Ta2AlTiO8 (space group P2) | DFT-r2SCAN | reflectivity R(λ = 589 nm): 12.11 % | refractive index n (λ = 589 nm): 1.986 | 589 nm extinction coefficient: 0.349 | refractive index n (λ = 193 nm): 2.158 | 193 nm extinction coefficient: 1.458